- orthorhombic CsPbBr3 (Pnma): SCAN (remark: doubtful: it includes the strain energy of another functional's geometry) ΔHf -1.56 eV/atom
- K2ZnZrO4 (F-43m), at a pressure of 3 GPa: DFT-PBEsol cell volume per atom 21.1 Å3/atom